| Crystal | Space group | Method | Result |
|---|---|---|---|
| Gd<sub>3</sub>AlCrS<sub>7</sub> | P1 | r²SCAN | rms displacement of Cr along the a axis at 298 K 0.092 angstrom; rms displacement of Cr along the b axis at 298 K 0.091 angstrom; rms thermal displacement of Cr atoms parallel to c at 298 K 0.093 angstrom; rms displacement of S along the a axis at 298 K 0.094 angstrom; rms displacement of S along the b axis at 298 K 0.091 angstrom; rms thermal displacement of S atoms parallel to c at 298 K 0.091 angstrom |
| ordered BaSe<sub>0.25</sub>S<sub>0.75</sub> | Cmmm | r2SCAN+rVV10 | rms displacement of S along the a axis at 298 K 0.107 angstrom; rms displacement of S along the b axis at 298 K 0.106 angstrom; rms thermal displacement of S atoms parallel to c at 298 K 0.106 angstrom |
| BiGaO3 | Pmc21 | r²SCAN | rms displacement of O along the a axis at 298 K 0.086 angstrom; rms displacement of O along the b axis at 298 K 0.082 angstrom; rms thermal displacement of O atoms parallel to c at 298 K 0.084 angstrom |
| Li5ReN4 | Pmmn | r²SCAN | rms displacement of Li along the a axis at 298 K 0.113 angstrom; rms displacement of Li along the b axis at 298 K 0.106 angstrom; rms thermal displacement of Li atoms parallel to c at 298 K 0.106 angstrom; rms displacement of Re along the a axis at 298 K 0.062 angstrom; rms displacement of Re along the b axis at 298 K 0.060 angstrom; rms thermal displacement of Re atoms parallel to c at 298 K 0.062 angstrom |
| SmMn(SeO<sub>3</sub>)<sub>2</sub>Cl | P-1 | r2SCAN+U | rms displacement of Se along the a axis at 298 K 0.096 angstrom; rms displacement of Se along the b axis at 298 K 0.087 angstrom; rms thermal displacement of Se atoms parallel to c at 298 K 0.099 angstrom; rms displacement of Cl along the a axis at 298 K 0.118 angstrom; rms displacement of Cl along the b axis at 298 K 0.119 angstrom; rms thermal displacement of Cl atoms parallel to c at 298 K 0.116 angstrom |
| Li<sub>3</sub>Al(BO<sub>3</sub>)<sub>2</sub> | P-1 | r²SCAN | rms displacement of B along the a axis at 298 K 0.073 angstrom; rms displacement of B along the b axis at 298 K 0.087 angstrom; rms thermal displacement of B atoms parallel to c at 298 K 0.083 angstrom; rms displacement of O along the a axis at 298 K 0.082 angstrom; rms displacement of O along the b axis at 298 K 0.104 angstrom; rms thermal displacement of O atoms parallel to c at 298 K 0.100 angstrom |
| Ba3Zr2TiO9 | P-3m1 | r²SCAN | rms thermal displacement of O atoms parallel to c at 298 K 0.086 angstrom; r.m.s. amplitude of thermal vibration of O transverse to the c-axis at T = 298 K 0.086 angstrom |
| MgS<sub>2</sub>O<sub>6</sub>F<sub>2</sub> | P-3 | r2SCAN+rVV10 | rms thermal displacement of F atoms parallel to c at 298 K 0.127 angstrom; r.m.s. amplitude of thermal vibration of F transverse to the c-axis at T = 298 K 0.164 angstrom |